Simulation summary

[v2-sregTM] In2RhY6 [P-62m, hexagonal], neutral In on the Y site (14-fold site), 27-atom cell: DOS near E_F (about ±0.4 eV) = 1.167 states/eV per atom
[GGA-PBEsol] ZnNbF6 [P312]: DOS near E_F (about ±0.4 eV) = 0.966 states/eV per atom
[HSE] Ga5NAs4 [Imm2, orthorhombic], neutral As-site vacancy (site 2 of 2), 30-atom cell: DOS near E_F (about ±0.4 eV) = 0.099 states/eV per atom
[LDA] Cu4Ag3Pt [Pmm2, orthorhombic], Pd dopant on a Cu site (site 1 of 4), 25% Pd: DOS near E_F (about ±0.4 eV) = 0.402 states/eV per atom
[TASK] CoIr3 [Pmmm, orthorhombic]: DOS near E_F (about ±0.4 eV) = 0.927 states/eV per atom, spin polarization near E_F = -14.87 %, maximum site-projected spin moment = 2.034 μB
[GAM] η-Ta2N3: DOS near E_F (about ±0.4 eV) = 0.306 states/eV per atom
[r²SCAN] Au5Sc [P-62m, hexagonal], Cd dopant on an Au site (next to 10 Au and 2 Sc), 1 in 30: DOS near E_F (about ±0.4 eV) = 0.487 states/eV per atom
[MS1] Mn2IrCo2PdGa2 [P-4m2]: DOS near E_F (about ±0.4 eV) = 0.444 states/eV per atom, spin polarization near E_F = 33.26 %, maximum site-projected spin moment = 3.447 μB
[optB88-vdW] Al4Ga3Ba2Ge [P-4m2, tetragonal], neutral Ga-site vacancy (4-fold site), 40-atom cell: DOS near E_F (about ±0.4 eV) = 0.294 states/eV per atom
[GGA-PBEsol] Mo3Ta3S5NSe6, ultrathin sheet, far pair: DOS near E_F (about ±0.4 eV) = 0.513 states/eV per atom, E(pair) − E(isolated defects) = -0.104 eV
[r²SCAN+SOC] Ba2Pd5B4 [C2/m], S substituting for B (9-fold site), 1 in 12: DOS near E_F (about ±0.4 eV) = 0.276 states/eV per atom
[r²SCAN+D3(BJ)] NbTe2Se [Pm, monoclinic]: DOS near E_F (about ±0.4 eV) = 0.456 states/eV per atom